Computed values

- magnesium monoxide (MgO) (space group F-43m), (110) face, 4.9 Å thick layer: MACE-MPA-0 (machine-learned potential) surface energy per unit area 1.39 J/m2 [experiment: MgO (Fm-3m): surface energy 1.2 J/m² (298 K)]
- Ru2YP2(100) slab (space group I4/mmm), 6.0 Å thick layer: r2SCAN+SOC (remark: doubtful: it includes the strain energy of another functional's geometry) surface energy per unit area 2.02 J/m2
- Al3As2Sb(11-20) slab (space group P3m1), 4.1 Å thick layer: DFT (PBE) (remark: doubtful: it includes the strain energy of another functional's geometry) surface energy per unit area 0.50 J/m2
- GaAl2B3N3P3(10-10) slab (space group P31m), 4.8 Å thick layer: PW91 (remark: doubtful: it includes the strain energy of another functional's geometry) surface energy per unit area 1.34 J/m2
- CSi3(11-20) slab (space group P3m1), 10.1 Å thick layer: DFT (r2SCAN) surface energy per unit area 0.61 J/m2
- VZr2N3(10-10) slab (space group P-3m1), 5.4 Å thick layer: DFT (PBEsol) (remark: doubtful) surface energy per unit area 2.40 J/m2
- WTa(010) slab (space group Cmme), 11.5 Å thick layer: PET-OMat-S (machine-learned potential) surface energy per unit area 2.74 J/m2
- TaTiSi4(110) slab (space group F222), 4.1 Å thick layer: PET-OMAD-S (machine-learned potential) surface energy per unit area 1.99 J/m2